BLYP predicts that PtCu2Al2 (P3m1) (remark: doubtful: it includes the strain energy of another functional's geometry) has an enthalpy of formation of -0.50 eV/atom. r2SCAN gives the (010) surface of InAlTe3 (P21/c) (8.1 Å film) a computed E$_g$^dir of 1.540 eV. PBEsol gives ordered Hf$_{0.5}$Ti$_{0.5}$Ge$_2$ (C2/m, #12) a density of states within about 0.4 eV of the Fermi energy of 0.605 states/eV per atom. HSE06 gives the AuGaTe$_3$(0 1 0) surface (P$\bar{1}$, #2) (6.4 Å film) a computed E$_g$^dir of 0.854 eV. PBEsol predicts that the (100) surface of Nb2Rh5Pt5 (C2/m) (5.2 Å film) has a workfunction of 4.77 eV. PBEsol gives a neutral Al vacancy (V$_{Al}$) (next to 8 Cu) in RuNiCu$_8$Al$_2$ (P3m1, #156) (36-atom cell) a density of states within about 0.4 eV of the Fermi energy of 0.573 states/eV per atom. PBEsol predicts that the Ca$_3$Zn$_2$Ga(11$\bar{2}$0) surface (P$\bar{3}$m1, #164) (7.7 Å film) has a density of states within about 0.2 eV of the Fermi energy of 0.798 states/eV per atom. PBEsol predicts that Sc$_2$ZrN$_3$ (P$\bar{3}$m1, #164) has a density of states within about 0.2 eV of the Fermi energy of 0.172 states/eV per atom, a Voigt–Reuss–Hill shear modulus of 174.2 GPa, a Hill-averaged Young's modulus of 417.4 GPa, a single-crystal elastic constant C11 of 463.3 GPa, a single-crystal elastic constant C12 of 112.6 GPa and a single-crystal elastic constant C13 of 118.4 GPa.